DFT results

r2SCAN+rVV10 run on anatase TiO2:In,Li (1 In replacing Ti, 1 interstitial Li, 16-formula-unit cell), lowest-energy configuration found, zero stress (remark: this method missed its lab check; the rutile cell can't hold a distortion that may lower it; these methods wrongly put other TiO2 phases below rutile) finished: energy with the rutile phase taken as zero = -2.9 meV per formula unit
r²SCAN run on InGaZnO4 quenched into the amorphous state at 3 K ps⁻¹, O atom (bonded to 1 In, 1 Ga and 1 Zn; 3.81 Å from the defect) at an O vacancy holding one H (charge -1; as H on metal; the missing O was bonded to 2 In and 1 Zn; nearest metals In at 1.8 Å, In at 1.9 Å, Zn at 2.2 Å, Ga at 3.3 Å and Zn at 3.5 Å) (remark: such values missed their lab check; a learned potential made the glass; it may ionize in a larger cell; metals trap two of the electrons, and in HSE06 such forms are almost never as stable as charge +1) finished: ¹⁷O quadrupolar coupling constant C_Q = 5.42 MHz, η (EFG) = 0.40
r²SCAN run on tetragonal (P42/nmc) phase of ZrO2 doped with Sc on 12.5% of cation sites, with 3.12% of the O sites vacant for charge compensation, film constrained in plane to the (111) net of the polar phase, biaxially strained by -2%, own lowest-energy orientation, alloy modeled by one Zr28Sc4O62 SQS (remark: not checked against measurements) finished: direction-averaged optical permittivity = 4.95
r²SCAN run on GaAs, pair made of an O dopant on an As site and an As monovacancy (OAs–VAs), total magnetization (μB): 0 for q = 0, 1 for q = -1 (remark: one charge is never the lowest (negative U); the same atoms are lower as another defect; this method missed its lab check) finished: (0/-) level relative to the valence band maximum = 0.92 eV, (0/-) level's depth below the conduction band minimum = 0.04 eV
GGA-PBEsol run on AlN(10-10) passivated with one NH2 group on every outermost Al and one H atom on every outermost N, band of the antisymmetric N-H stretch of NH2 bonded to Hf (2 modes per cell) at the reacting site after the step N-H* + N-Hf(NH2)3* → (N)2Hf(NH2)2* + NH3 (earlier: HfCl4 binds at N-H and loses Cl as HCl, then NH3 replaces the grafted group's Cl with NH2, releasing HCl (three times)), cell area 0.9 nm² (remark: not checked against measurements; the product may have lower forms; rough, from few k-points) finished: sum of the two in-plane components of the infrared intensity per cell = 34 km/mol
r²SCAN run on 4H-SiC (P63mc) with Te on 1.56% of the C sites (7.6×10²⁰ cm⁻³), periodic array of neutral dopants, site beside 4 Si (hexagonal), at the undoped r2SCAN lattice, site symmetry m, no spin-orbit coupling (remark: not checked against measurements; another form is close in energy, and other methods may prefer it; one dopant per cell can't show mixed charge states) finished: number of free carriers per dopant atom in the host bands = 0.00
r2SCAN+rVV10 run on a single Fe adatom on Ru(0001), with a full layer of H in fcc hollows (remark: this method missed its lab check on metal adatoms) finished: adatom adsorption energy, E_ads = E(slab+atom) − E(slab) − E(atom) = -3.307 eV
transition-state theory with Eckart tunneling on PW6B95-D3(BJ)//ωB97X-D3(BJ) run on gas-phase formation of SiF3CH3 and CH4 from SiF2(CH3)2 and HF by protonolysis (remark: the same calculation in ωB97M-V missed its lab check on rates) finished: log₁₀ of the rate coefficient in cm³ molecule⁻¹ s⁻¹ at 100 °C in the high-pressure limit = -31.8, log₁₀ of the rate coefficient in cm³ molecule⁻¹ s⁻¹ at 200 °C in the high-pressure limit = -27.9, log₁₀ of the rate coefficient in cm³ molecule⁻¹ s⁻¹ at 300 °C in the high-pressure limit = -25.4, log₁₀ of the rate coefficient in cm³ molecule⁻¹ s⁻¹ at 400 °C in the high-pressure limit = -23.5
harmonic transition-state theory on RPBE//rev-vdW-DF2 run on the reaction Ni(tmeda)Cl* + Al(CH3)2Cl2* → Ni(tmeda)(CH3)Cl* + Al(CH3)Cl2* on Al-terminated Ni2Al3(10-11), tmeda: tetramethylethylenediamine (remark: a bond is so stretched that an adsorbate may be little more than its pieces; the barrier may be far too high, as the path may not begin at the reactant's lowest pose; further bonds break past the saddle) finished: 300 °C reverse rate constant per site at unit coverages, log10(k/s⁻¹) = -3.9
r2SCAN+rVV10 run on MoTe2 (2H polytype, P63/mmc) containing 2.6×10²⁰ Br atoms per cm³ on 1% of its Te lattice sites, bulk layered crystal, periodic array of neutral dopants, at the undoped r2SCAN+rVV10 lattice, site symmetry m (remark: not checked against measurements; another form is close in energy, and other methods may prefer it) finished: average Br nearest-neighbor distance = 2.657 angstrom, shortest distance from Br to an atom in its first coordination shell = 2.627 angstrom, largest distance from Br to a nearest neighbor = 2.672 angstrom, displacement Δr of Br relative to the host lattice site = 0.16 angstrom, total spin moment per impurity = 1 μB, mean NN distance d_NN of the replaced atom (undoped host) = 2.722 angstrom
RPBE//rev-vdW-DF2 run on the reaction WOF4* → WOF3* + F* on Si-terminated tetragonal WSi2(112) precovered with 14.5 F per nm², 1.24 nm² cell (remark: the surface itself rearranges; the layer has a lower arrangement that the search missed; the layer rearranges into a higher form than its reference, and a lower one may exist; may include a further rebuilding of the surface; the reactant is unbound in this method, so this means little) finished: E_TS − E_IS, with the adsorbed reactant as initial state = 2.71 eV
r2SCAN with HSE06 band edges run on monoclinic HfO2, Si dopant on a Hf site (SiHf) (remark: the carriers may be the host's own; a charge may not be stable; a further charge may be stable) finished: upper limit of the stable charge-state range = 3 e
optB88-vdW//rev-vdW-DF2 run on Rh(acac)(cod) adsorbed on Rh(100), acac: acetylacetonate, cod: 1,5-cyclooctadiene (remark: the same calculation in rev-vdW-DF2 missed its lab check on binding energies; some starts fell apart, so it may be short-lived) finished: G_ads (harmonic), 10 Pa, 200 °C = -1.78 eV, G_ads (harmonic), 10 Pa, 300 °C = -1.45 eV, G_ads (harmonic), 10 Pa, 400 °C = -1.13 eV
r2SCAN+rVV10 run on α-cristobalite SiO2(101) with 4.9 single silanols per nm², band of the symmetric C-H stretch of CH2 bonded to C and O (the higher in wavenumber of 2 such; one mode per cell) at the reacting site after the step O-HfCl3* + glycol → O-HfCl2(OCH2CH2OH)* + HCl (earlier: HfCl4 binds at O-H and loses Cl as HCl), 1.6 nm² cell (remark: not checked against measurements; the product may have lower forms) finished: IR band intensity per simulation cell (electric field along the surface normal) = 9.5 km/mol
HSE06-D3(BJ)//r2SCAN+rVV10 run on MgF2(110), reaction Mg(OH)2* → Mg vacancy + Mg(OH)2(g) at a top Mg atom (originally bonded to 5 F), 1.58 nm² cell (remark: not checked against measurements) finished: desorption energy (E_des) of the etch product = 6.19 eV
r2SCAN+rVV10 run on hydrogen-covered InN(0001), reaction Ga(CH3)3(g) + H* → Ga(CH3)2* + CH4(g) (exchange with a surface group; the molecule's C atom bonds to the surface group's H atom, and the rest of the molecule stays on the surface) at a surface In atom, three-quarters of the surface atoms H-terminated, A = 1.30 nm² per cell (remark: not checked against measurements; the barrier may be largely the molecule's release from another site) finished: barrier height referenced to the adsorbed state = 1.20 eV, ΔE‡ measured from the infinitely separated reactants = 0.13 eV, reverse barrier height with respect to the products in their adsorbed state = 1.87 eV